| formula | system | method | remark | ionization energy [eV] |
|---|---|---|---|---|
| WMoO<sub>6</sub> | two-dimensional crystal | DFT (PBEsol) | doubtful | 8.8 |
| Pb<sub>2</sub>SSe | two-dimensional crystal, in-plane ε<sub>xx</sub> = ε<sub>yy</sub> = +1% | DFT-LDA | - | 4.6 |
| Hg<sub>2</sub>PBr | two-dimensional crystal | HSE06 hybrid DFT | doubtful | 4.2 |
| CaSnF<sub>2</sub>I<sub>2</sub> | two-dimensional crystal | DFT (PBEsol) | doubtful | 5.9 |
| PtS<sub>2</sub> | two-dimensional crystal | DFT (PBE) | - | 6.4 |
| Ga<sub>3</sub>TeS<sub>2</sub> | two-dimensional crystal, uniaxial strain of +3% in the sheet plane, transverse to the shortest primitive vector | HSE06@PBE | - | 6.0 |
| MoTe<sub>2</sub> | two-dimensional crystal, in-plane uniaxial ε = +4.5%, ⊥ shortest lattice translation, other dimensions kept constant | DFT (PBEsol) | - | 5.0 |
| Sb<sub>2</sub>S<sub>3</sub> | two-dimensional crystal, in-plane uniaxial ε = +2%, ⊥ shortest lattice translation, other dimensions kept constant | DFT (PBEsol) | - | 5.4 |
| GeSSe | two-dimensional crystal | DFT (PBE) | doubtful | 5.7 |
| NbOBrI | two-dimensional crystal | rVV10 | - | 5.5 |
| MoSeTe | two-dimensional crystal, in-plane ε<sub>xx</sub> = ε<sub>yy</sub> = +1% | DFT (PBEsol) | doubtful | 5.6 |
| BiSb<sub>3</sub>Se<sub>3</sub>Te<sub>3</sub> | two-dimensional crystal, in-plane ε<sub>xx</sub> = ε<sub>yy</sub> = -1.2% | DFT (PBE) | doubtful | 4.8 |
| BiSbSeTe<sub>2</sub> | two-dimensional crystal, in-plane ε<sub>xx</sub> = ε<sub>yy</sub> = -1.5% | r2SCAN+D3(BJ) | doubtful | 5.2 |
| As<sub>2</sub>SeS<sub>2</sub> | two-dimensional crystal | HSE06 hybrid DFT | - | 6.3 |
| GeSb<sub>2</sub>Se<sub>2</sub>Te<sub>2</sub> | two-dimensional crystal, uniaxial strain ε<sub>xx</sub> = +1.5%, x ∥ shortest lattice vector | r2SCAN+SOC | doubtful | 6.0 |
| CdI<sub>2</sub> | two-dimensional crystal, in-plane ε<sub>xx</sub> = ε<sub>yy</sub> = -1% | HSE06@PBE | - | 6.9 |
| ZrS<sub>2</sub> | two-dimensional crystal, uniaxial strain ε<sub>xx</sub> = +1%, x ∥ shortest lattice vector | r2SCAN+rVV10 | - | 6.8 |
| Sb<sub>2</sub>Te<sub>3</sub> | two-dimensional crystal | HSE06@PBE | - | 5.2 |
| WMoS<sub>4</sub> | two-dimensional crystal, in-plane ε<sub>xx</sub> = ε<sub>yy</sub> = -0.75% | RPBE | - | 5.6 |
| SnGeTe<sub>2</sub> | two-dimensional crystal | MS2 | - | 4.5 |
| GaTe | two-dimensional crystal, uniaxial strain ε<sub>xx</sub> = +0.75%, x ∥ shortest lattice vector | rSCAN | - | 5.6 |
| Bi<sub>2</sub>Te<sub>2</sub>Se | two-dimensional crystal | HSE06@PBE | - | 5.6 |
| Hf<sub>3</sub>S<sub>5</sub>Te | two-dimensional crystal, in-plane ε<sub>xx</sub> = ε<sub>yy</sub> = +6% | DFT (PBEsol) | doubtful | 6.3 |
| BiSb<sub>3</sub>Te<sub>6</sub> | two-dimensional crystal | DFT (PBEsol) | - | 4.5 |
| GaSe | two-dimensional crystal, cell parameters taken from GaTe | PBE+D3(BJ) | - | 5.7 |
| PbMgO<sub>2</sub> | two-dimensional crystal | DFT (PBE) | - | 4.4 |
| BiSb3Se2Te4 | sheet, +1% uniaxial strain along a shortest lattice vector | TPSS | - | 5.1 |
| Ge<sub>2</sub>PBr | two-dimensional crystal, uniaxial strain ε<sub>xx</sub> = +2.4%, x ∥ shortest lattice vector | SCAN | - | 5.7 |
| BiSbSe3 | sheet, +2% biaxial strain in its plane | DFT (PBEsol) | - | 5.7 |
| Ge<sub>2</sub>SSe | two-dimensional crystal, in-plane ε<sub>xx</sub> = ε<sub>yy</sub> = +0.5% | DFT (PBE) | doubtful: it relaxed to a cell whose proportions differ from the given one's by over 8% | 5.1 |
| BiAs<sub>3</sub>Se<sub>2</sub>Te<sub>4</sub> | two-dimensional crystal, cell parameters taken from BiSb<sub>3</sub>Se<sub>2</sub>Te<sub>4</sub> | DFT (PBE) | doubtful | 5.3 |
| Ga2SeS | sheet | HSE06 hybrid DFT | doubtful | 6.7 |